Computed values

wurtzite aluminum nitride, sulfur substitutional on nitrogen adjacent to a hafnium substitutional on aluminum, lowest formation energy configuration for each q by DFT-r2SCAN (remark: not checked against measurements) => relaxation volume (charge +1, Fermi level at the valence band top) 20.8 Å³, relaxation volume (charge +1, Fermi level at the conduction band bottom) 27.5 Å³, slope of the formation energy with tensile biaxial strain in the (001) plane (charge +1, Fermi level at the valence band top) -382 meV/%, slope of the formation energy with tensile strain under uniaxial stress along [100] (charge +1, Fermi level at the valence band top, minimum over orientations) -156 meV/%, slope of the formation energy with tensile strain under uniaxial stress along [100] (charge +1, Fermi level at the valence band top, maximum over orientations) -127 meV/%
rhombohedral lanthanum aluminate (space group R-3c, rhombohedral), iron at an interstitial site, minimum-energy geometry along the jump path by DFT-HSE06 (remark: rough, as the host's stress is far from linear; a rival form or path lies close; not checked against measurements) => relaxation volume (charge +3, Fermi level at the valence band top) 20.1 Å³, relaxation volume (charge +3, Fermi level at the conduction band bottom) 15.7 Å³
alpha-Al2O3 (space group R-3c), C on Al's site next to Mg on Al's site, in its lowest form at each charge by DFT-r2SCAN (remark: not checked against measurements) => relaxation volume (charge -1, Fermi level at the valence band top) 3.7 Å³, relaxation volume (charge -1, Fermi level at the conduction band bottom) -4.3 Å³
m-hafnium oxide, strontium substitutional on hafnium adjacent to a fluorine substitutional on oxygen, lowest formation energy configuration for each q by DD-r2SCAN (remark: not checked against measurements) => relaxation volume (charge -1, Fermi level at the valence band top) 13.7 Å³, relaxation volume (charge -1, Fermi level at the conduction band bottom) 12.4 Å³, slope of the formation energy with tensile biaxial strain in the (001) plane (charge -1, Fermi level at the valence band top) -253 meV/%, slope of the formation energy with tensile strain under uniaxial stress along [100] (charge -1, Fermi level at the valence band top) -130 meV/%
zirconium disilicide (space group Cmcm, orthorhombic), argon at an interstitial site, other low-energy position, Ar in place of a host Si pushed off-site, Ar neighbors Zr ×2 and Si ×7, Ar offset 0.66 Å from the nearest regular Si lattice site by DFT-r2SCAN (remark: rough, from a coarse k-mesh) => relaxation volume 27.3 Å³
3C-silicon carbide (space group F-43m, cubic), aluminum substitutional on silicon adjacent to an aluminum substitutional on silicon, lowest formation energy configuration for each q by HSEsol (remark: the pair may not be bound; not checked against measurements) => relaxation volume (charge -2, Fermi level at the valence band top) 7.8 Å³, relaxation volume (charge -2, Fermi level at the conduction band bottom) 8.6 Å³, slope of the formation energy with tensile biaxial strain in the (001) plane (charge -2, Fermi level at the valence band top, minimum over orientations) -155 meV/%, slope of the formation energy with tensile biaxial strain in the (001) plane (charge -2, Fermi level at the valence band top, maximum over orientations) -143 meV/%, slope of the formation energy with tensile strain under uniaxial stress along [110] (charge -2, Fermi level at the valence band top, minimum over orientations) -82 meV/%, slope of the formation energy with tensile strain under uniaxial stress along [110] (charge -2, Fermi level at the valence band top, maximum over orientations) -71 meV/%
wurtzite GaN (space group P63mc), Fe on Ga's site next to Mg on Ga's site, in its lowest form at each charge by DFT-r2SCAN (remark: not checked against measurements) => relaxation volume (charge 0) 2.5 Å³, slope of the formation energy with tensile biaxial strain in the (001) plane (charge 0) -66 meV/%, slope of the formation energy with tensile strain under uniaxial stress along [100] (charge 0, minimum over orientations) -47 meV/%, slope of the formation energy with tensile strain under uniaxial stress along [100] (charge 0, maximum over orientations) -10 meV/%
monoclinic zirconia, yttrium substitutional on zirconium adjacent to a fluorine substitutional on oxygen, lowest formation energy configuration for each q by HSEsol (remark: not checked against measurements) => relaxation volume (charge +1, Fermi level at the valence band top) 4.4 Å³, relaxation volume (charge +1, Fermi level at the conduction band bottom) 5.5 Å³
HfSiO4 (space group I41/amd), B on Si's site next to N on O's site, in its lowest form at each charge by DD-r2SCAN (remark: not checked against measurements) => relaxation volume (charge -1, Fermi level at the valence band top) -3.9 Å³, relaxation volume (charge -1, Fermi level at the conduction band bottom) -7.8 Å³
wurtzite zinc oxide, tin substitutional on zinc adjacent to a silver substitutional on zinc, lowest formation energy configuration for each q by DFT-HSE06 (remark: not checked against measurements) => relaxation volume (charge +1, Fermi level at the valence band top) 18.4 Å³, relaxation volume (charge +1, Fermi level at the conduction band bottom) 21.0 Å³, slope of the formation energy with tensile biaxial strain in the (001) plane (charge +1, Fermi level at the valence band top) -264 meV/%, slope of the formation energy with tensile strain under uniaxial stress along [100] (charge +1, Fermi level at the valence band top, minimum over orientations) -83 meV/%, slope of the formation energy with tensile strain under uniaxial stress along [100] (charge +1, Fermi level at the valence band top, maximum over orientations) -70 meV/%
zinc blende ZnS, sodium substitutional on zinc adjacent to a chlorine substitutional on sulfur, lowest formation energy configuration for each q by DFT-r2SCAN (remark: not checked against measurements) => relaxation volume (charge 0) 15.4 Å³, slope of the formation energy with tensile biaxial strain in the (001) plane (charge 0) -61 meV/%, slope of the formation energy with tensile strain under uniaxial stress along [110] (charge 0, minimum over orientations) -31 meV/%, slope of the formation energy with tensile strain under uniaxial stress along [110] (charge 0, maximum over orientations) -31 meV/%
zinc-blende InP (space group F-43m), Cd on In's site next to S on P's site, in its lowest form at each charge by DFT-HSE06 => relaxation volume (charge 0) 0.8 Å³, slope of the formation energy with tensile biaxial strain in the (001) plane (charge 0) -3 meV/%, slope of the formation energy with tensile strain under uniaxial stress along [110] (charge 0, minimum over orientations) -2 meV/%, slope of the formation energy with tensile strain under uniaxial stress along [110] (charge 0, maximum over orientations) -1 meV/%
zinc blende gallium arsenide, hydrogen at an interstitial site adjacent to the gallium vacancy, lowest formation energy configuration for each q by DFT-r2SCAN (remark: the spin is unsure) => relaxation volume (charge 0) -6.1 Å³, slope of the formation energy with tensile biaxial strain in the (001) plane (charge 0) 32 meV/%, slope of the formation energy with tensile strain under uniaxial stress along [110] (charge 0, minimum over orientations) -1 meV/%, slope of the formation energy with tensile strain under uniaxial stress along [110] (charge 0, maximum over orientations) 32 meV/%
bixbyite indium oxide, gallium substitutional on indium adjacent to a gallium substitutional on indium, lowest formation energy configuration for each q by DFT-HSE06 (remark: not checked against measurements) => relaxation volume (charge +1, Fermi level at the valence band top) -13.6 Å³, relaxation volume (charge +1, Fermi level at the conduction band bottom) -7.6 Å³
low quartz (silica), phosphorus substitutional on silicon adjacent to a hafnium substitutional on silicon, lowest formation energy configuration for each q by DFT-r2SCAN (remark: not checked against measurements) => relaxation volume (charge +1, Fermi level at the valence band top) 12.3 Å³, relaxation volume (charge +1, Fermi level at the conduction band bottom) 27.2 Å³, slope of the formation energy with tensile biaxial strain in the (001) plane (charge +1, Fermi level at the valence band top) -45 meV/%, slope of the formation energy with tensile strain under uniaxial stress along [100] (charge +1, Fermi level at the valence band top, minimum over orientations) -57 meV/%, slope of the formation energy with tensile strain under uniaxial stress along [100] (charge +1, Fermi level at the valence band top, maximum over orientations) 49 meV/%
cuprite (cuprous oxide), oxygen vacancy adjacent to a zinc substitutional on copper, lowest formation energy configuration for each q by DD-r2SCAN (remark: not checked against measurements) => relaxation volume (charge -1, Fermi level at the valence band top) -13.6 Å³, relaxation volume (charge -1, Fermi level at the conduction band bottom) -16.9 Å³, slope of the formation energy with tensile biaxial strain in the (001) plane (charge -1, Fermi level at the valence band top, minimum over orientations) 24 meV/%, slope of the formation energy with tensile biaxial strain in the (001) plane (charge -1, Fermi level at the valence band top, maximum over orientations) 32 meV/%, slope of the formation energy with tensile strain under uniaxial stress along [110] (charge -1, Fermi level at the valence band top, minimum over orientations) -11 meV/%, slope of the formation energy with tensile strain under uniaxial stress along [110] (charge -1, Fermi level at the valence band top, maximum over orientations) 24 meV/%
CuAu-I ordered InGaAs2 (space group P-4m2), S on As's site next to a vacancy of In, an ordered alloy, in its lowest form at each charge by DFT-r2SCAN (remark: not checked against measurements) => relaxation volume (charge -2, Fermi level at the valence band top) -27.8 Å³, relaxation volume (charge -2, Fermi level at the conduction band bottom) -58.6 Å³, slope of the formation energy with tensile biaxial strain in the (001) plane (charge -2, Fermi level at the valence band top) 213 meV/%, slope of the formation energy with tensile strain under uniaxial stress along [100] of the tetragonal cell (charge -2, Fermi level at the valence band top, minimum over orientations) 102 meV/%, slope of the formation energy with tensile strain under uniaxial stress along [100] of the tetragonal cell (charge -2, Fermi level at the valence band top, maximum over orientations) 107 meV/%
TaN (space group P-6m2), Cl migration by the interstitial mechanism, at rest Cl takes a site of N and pushes that atom out, at the highest saddle for diffusion along [001], Cl next to 3 N and 6 Ta by DFT-r2SCAN (remark: rough, from a coarse k-mesh) => relaxation volume 19.1 Å³
diamond cubic silicon, selenium on a lattice site adjacent to indium on a lattice site, lowest formation energy configuration for each q by DFT-r2SCAN => relaxation volume (charge 0) 15.4 Å³, slope of the formation energy with tensile biaxial strain in the (001) plane (charge 0) -118 meV/%, slope of the formation energy with tensile strain under uniaxial stress along [110] (charge 0, minimum over orientations) -75 meV/%, slope of the formation energy with tensile strain under uniaxial stress along [110] (charge 0, maximum over orientations) -35 meV/%
ZnTe (space group F-43m), vacancy of Te next to a vacancy of Te, in its lowest form at each charge by DFT-HSE06 (remark: not checked against measurements) => relaxation volume (charge +2, Fermi level at the valence band top) 23.3 Å³, relaxation volume (charge +2, Fermi level at the conduction band bottom) 58.3 Å³, slope of the formation energy with tensile biaxial strain in the (001) plane (charge +2, Fermi level at the valence band top, minimum over orientations) -64 meV/%, slope of the formation energy with tensile biaxial strain in the (001) plane (charge +2, Fermi level at the valence band top, maximum over orientations) -63 meV/%, slope of the formation energy with tensile strain under uniaxial stress along [110] (charge +2, Fermi level at the valence band top, minimum over orientations) -52 meV/%, slope of the formation energy with tensile strain under uniaxial stress along [110] (charge +2, Fermi level at the valence band top, maximum over orientations) -10 meV/%
BN (space group F-43m), Be on B's site next to interstitial H, in its lowest form at each charge by DFT-r2SCAN (remark: not checked against measurements) => relaxation volume (charge 0) 5.2 Å³, slope of the formation energy with tensile biaxial strain in the (001) plane (charge 0, minimum over orientations) -223 meV/%, slope of the formation energy with tensile biaxial strain in the (001) plane (charge 0, maximum over orientations) -159 meV/%, slope of the formation energy with tensile strain under uniaxial stress along [110] (charge 0, minimum over orientations) -140 meV/%, slope of the formation energy with tensile strain under uniaxial stress along [110] (charge 0, maximum over orientations) -64 meV/%
zinc blende cadmium telluride, cadmium vacancy adjacent to a fluorine substitutional on tellurium, lowest formation energy configuration for each q by DD-r2SCAN (remark: not checked against measurements) => relaxation volume (charge -1, Fermi level at the valence band top) -29.2 Å³, relaxation volume (charge -1, Fermi level at the conduction band bottom) -42.5 Å³, slope of the formation energy with tensile biaxial strain in the (001) plane (charge -1, Fermi level at the valence band top, minimum over orientations) 36 meV/%, slope of the formation energy with tensile biaxial strain in the (001) plane (charge -1, Fermi level at the valence band top, maximum over orientations) 80 meV/%, slope of the formation energy with tensile strain under uniaxial stress along [110] (charge -1, Fermi level at the valence band top, minimum over orientations) 17 meV/%, slope of the formation energy with tensile strain under uniaxial stress along [110] (charge -1, Fermi level at the valence band top, maximum over orientations) 62 meV/%
hexagonal lanthanum oxide (space group P-3m1, trigonal), lanthanum vacancy adjacent to a scandium substitutional on lanthanum, minimum-energy geometry along the jump path by DFT-r2SCAN (remark: a rival form or path lies close; an unsure charge correction; not checked against measurements) => relaxation volume (charge -3, Fermi level at the valence band top) 0.4 Å³, relaxation volume (charge -3, Fermi level at the conduction band bottom) -0.5 Å³
iridium oxide (space group P42/mnm, tetragonal), iodine at an interstitial site, preferred site, I with 3 O and 1 Ir as neighbors, host Ir displaced from regular lattice positions by DFT-r2SCAN (remark: rough, from a coarse k-mesh) => relaxation volume 25.0 Å³
molybdenum phosphide (space group P-6m2, hexagonal), nitrogen interstitial migration, N adjacent to 1 P and 2 Mo at the highest saddle for diffusion parallel to the (001) plane by DFT-r2SCAN (remark: rough, from a coarse k-mesh) => relaxation volume 12.1 Å³
α-germanium, divacancy, lowest formation energy configuration for each q by DD-r2SCAN (remark: the spin is unsure) => relaxation volume (charge 0) -26.0 Å³, slope of the formation energy with tensile biaxial strain in the (001) plane (charge 0) 156 meV/%, slope of the formation energy with tensile strain under uniaxial stress along [110] (charge 0, minimum over orientations) 22 meV/%, slope of the formation energy with tensile strain under uniaxial stress along [110] (charge 0, maximum over orientations) 131 meV/%
face-centered cubic cobalt, silver on a lattice site by RPBE (remark: this method missed its lab check) => relaxation volume 7.1 Å³, slope of the formation energy with tensile biaxial strain in the (111) plane -122 meV/%, slope of the formation energy with tensile strain under uniaxial stress along [100] -23 meV/%
nickel monoaluminide (space group Pm-3m, cubic), N at a vacancy of Ni near Ni on Al's site by DFT-r2SCAN => relaxation volume (216-site supercell) -1.7 Å³, distance from the defect atom to the nearest Ni atom 1.91 Å, Bader charge of the N defect atom -2.32 e
monoclinic gallium oxide, zinc substitutional on gallium adjacent to a tin substitutional on gallium, lowest formation energy configuration for each q by DFT-r2SCAN (remark: not checked against measurements) => relaxation volume (charge 0) 9.7 Å³, slope of the formation energy with tensile biaxial strain in the (001) plane (charge 0) -154 meV/%, slope of the formation energy with tensile strain under uniaxial stress along [100] (charge 0) -32 meV/%
molybdenum disilicide (space group I4/mmm, tetragonal), V_Mo–P complex, P coordinated by 7 Si and 1 Mo by DFT-r2SCAN (remark: rough, from a coarse k-mesh) => relaxation volume 6.7 Å³
copper dialuminide (space group I4/mcm, tetragonal), Cl at a vacancy of Al near Al on Cu's site by DFT-r2SCAN => relaxation volume (192-site supercell) 22.9 Å³, distance from the defect atom to the nearest Al atom 2.38 Å
tantalum hemicarbide (space group P-3m1, trigonal), boron at an interstitial site, other low-energy position, B in place of a host C pushed off-site, B neighbors Ta ×6 and C ×1, B offset 0.11 Å from the nearest regular C lattice site by DFT-r2SCAN (remark: rough, from a coarse k-mesh) => relaxation volume 5.4 Å³